Simulation summary

HISS gives a neutral platinum vacancy defect (Vac_{Pt}) (site 2 of 3) in Sr₂Pt₄GaAl₃ in No. 115 (30-atom host supercell) an electronic density of states near the Fermi level (within about 0.4 eV) of 0.341 states/eV per atom. r²SCAN-L predicts that ScNb8 in I4/mmm has an electronic density of states near the Fermi level (within about 0.4 eV) of 1.379 states/eV per atom. r²SCAN+rVV10 predicts that C substituting for N in Ca8PN4 in F-43m (6.25% C) (remark: doubtful: the average over energy may be far from the value at the Fermi level itself, and can even change the other way) has an electronic density of states near the Fermi level (within about 0.4 eV) of 0.245 states/eV per atom. HSEsol gives CrTiTaC₃ in No. 8 an electronic density of states near the Fermi level (within about 0.4 eV) of 0.110 states/eV per atom and a maximum site-projected spin moment of 2.034 μ_B. r2SCAN meta-GGA gives a carbon substitutional on boron (C_{B}) in Pd₂B in No. 58 (substitution level 1/8) an electronic density of states near the Fermi level (within about 0.4 eV) of 0.256 states/eV per atom. HSE06 hybrid DFT predicts that a lead substitutional on zirconium (Pb_{Zr}) in ZrNb₂CN₂ in No. 164 (substitution level 1/4) has an electronic density of states near the Fermi level (within about 0.4 eV) of 0.279 states/eV per atom. r²SCAN+D3(BJ)-ATM gives a tin substitutional on indium (Sn_{In}) (site 2 of 2) in BaIrIn₂ in No. 160 (substitution level 1/16) an electronic density of states near the Fermi level (within about 0.4 eV) of 0.509 states/eV per atom. r²SCAN+SOC gives Pt substituting for Si in Nb5Si3 in P63/mcm (8.33% Pt) an electronic density of states near the Fermi level (within about 0.4 eV) of 0.636 states/eV per atom. HSE06 hybrid DFT predicts that Pd₃NiSi₄ in No. 6 has an electronic density of states near the Fermi level (within about 0.4 eV) of 0.235 states/eV per atom. v2-sregTM gives a neutral Au-on-Pd antisite in ScPdAuZn in F-43m (32-atom cell) an electronic density of states near the Fermi level (within about 0.4 eV) of 0.480 states/eV per atom. HSE06 hybrid DFT predicts that Sr₃Ag₃Zn₇Ga in No. 1 (pair in the close arrangement) has an electronic density of states near the Fermi level (within about 0.4 eV) of 0.363 states/eV per atom. r2SCAN meta-GGA gives a germanium substitutional on antimony (Ge_{Sb}) in GaAl₃N₂Sb₂ in No. 35 (substitution level 1/8) an electronic density of states near the Fermi level (within about 0.4 eV) of 0.232 states/eV per atom. r²SCAN+SOC predicts that YCu₆Ga₆ in No. 12 has an electronic density of states near the Fermi level (within about 0.4 eV) of 0.241 states/eV per atom. HSE06 hybrid DFT predicts that a carbon substitutional on nitrogen (C_{N}) (site 5 of 7) in Hf₄Ti₃N₇ in No. 160 (14.3% C-doped) has an electronic density of states near the Fermi level (within about 0.4 eV) of 0.259 states/eV per atom. HSE06 hybrid DFT predicts that a neutral silicon-on-indium antisite (Si_{In}) in Ca₃CuIn₃Si₂ in No. 157 (27-atom host supercell) has an electronic density of states near the Fermi level (within about 0.4 eV) of 0.229 states/eV per atom. DFT (PBEsol) predicts that LiZrCu₄ in No. 216 has an electronic density of states near the Fermi level (within about 0.4 eV) of 0.540 states/eV per atom. DFT (PBEsol) gives a neutral selenium vacancy defect (Vac_{Se}) (site 3 of 3) in CoCr₂SSe₃ in No. 1 (28-atom host supercell) (remark: doubtful) an electronic density of states near the Fermi level (within about 0.4 eV) of 0.685 states/eV per atom, a spin polarisation near the Fermi level of 2.90 %, a cell spin magnetic moment of 0.967 μ_B and a maximum site-projected spin moment of 2.692 μ_B. HSE06+D3(BJ) predicts that Se substituting for Si in 1T-SiTe2 in P-3m1 (25% Se) has an electronic density of states near the Fermi level (within about 0.4 eV) of 0.265 states/eV per atom. v2-sregTM predicts that Mg substituting for Mn in NbVMn2 in P4/mmm (6.25% Mg) has an electronic density of states near the Fermi level (within about 0.4 eV) of 0.505 states/eV per atom. r2SCAN meta-GGA predicts that BaY₂S₃ in No. 164 has an electronic density of states near the Fermi level (within about 0.4 eV) of 0.388 states/eV per atom. v2-sregTM gives HfPdNiAl in No. 187 an electronic density of states near the Fermi level (within about 0.4 eV) of 0.553 states/eV per atom. HSE06 hybrid DFT predicts that neutral oxygen at an interstitial site (Oᵢ) in Y₃Zn₂Ga in No. 123 (24-atom host supercell) has an electronic density of states near the Fermi level (within about 0.4 eV) of 0.520 states/eV per atom. DFT (PBEsol) gives a cadmium substitutional on indium (Cd_{In}) (10-fold site) in BaRh₂In₉ in No. 191 (substitution level 1/18) an electronic density of states near the Fermi level (within about 0.4 eV) of 0.278 states/eV per atom. HSE06 hybrid DFT predicts that a cadmium substitutional on manganese (Cd_{Mn}) in L12 MnNi₃ (substitution level 1/8) has an electronic density of states near the Fermi level (within about 0.4 eV) of 0.348 states/eV per atom, a spin polarisation near the Fermi level of -39.67 %, a cell spin magnetic moment of 42.8 μ_B and a maximum site-projected spin moment of 3.928 μ_B.